DFT results

Formula  Symmetry  Case  Theory  Result
Hf2Ir2Co2SnAl  P-4m2  -  DFT (PBEsol)  density of states within about 0.2 eV of the Fermi level 0.440 states/eV per atom; spin polarisation near the Fermi level 20.30 %; largest spin moment on one atom 1.204 μB; magnetocrystalline anisotropy (positive for an easy axis) 0.043 meV/atom; magnetocrystalline anisotropy per volume (positive for an easy axis) 0.446 MJ/m³; orbital moment of the most magnetic element 0.038 μB
Ni2CuSe6  C2/m  +2% uniaxial strain along [010], other dimensions held  DFT (PBEsol)  density of states within about 0.2 eV of the Fermi level 0.547 states/eV per atom; energy relative to the unstrained cell 3.527 meV/atom; uniaxial stress, positive in tension 3.167 GPa
barium rhodate  P63/mmc, hexagonal  -  r2SCAN meta-GGA  density of states within about 0.2 eV of the Fermi level 0.564 states/eV per atom
MnMoWV  P42/mmc, tetragonal  +1% [001] uniaxial strain  DFT (PBEsol)  density of states within about 0.2 eV of the Fermi level 0.495 states/eV per atom; energy relative to the unstrained cell 1.782 meV/atom; uniaxial stress, positive in tension 4.225 GPa
platinum  R-3m, rhombohedral  -  HSE12s  density of states within about 0.2 eV of the Fermi level 1.084 states/eV per atom; mean Fermi velocity 5.891 10⁵ m/s
UWN4  P4/mmm  +1.5% biaxial strain in the (001) plane, other dimensions held  LDA+SOC  density of states within about 0.2 eV of the Fermi level 0.490 states/eV per atom
PtTi2ZrSi4  Pm, monoclinic  -0.8% isotropic strain within the (001) plane  DFT (PBEsol)  density of states within about 0.2 eV of the Fermi level 0.559 states/eV per atom; energy relative to the unstrained cell 0.822 meV/atom; mean in-plane stress, positive in tension -1.287 GPa
Mo6Ta  Fmmm, orthorhombic  -  r²SCAN+SOC  density of states within about 0.2 eV of the Fermi level 0.473 states/eV per atom